compound & system & functional & remark & average length of the stretching bonds [Å] \\
\hline
OH-terminated α-cristobalite SiO$_{2}$(101) with 4.9 single Si-OH groups per nm² & band of the Si-O stretch of OH bonded to Hf and Si (mixed with the motion of the slab's own bonds; one mode per cell) at the reacting site after the step O-H* + HfBr4 → O-HfBr3* + HBr, 1.6 nm² surface cell & PBEsol & the product may have lower forms & 1.687 \\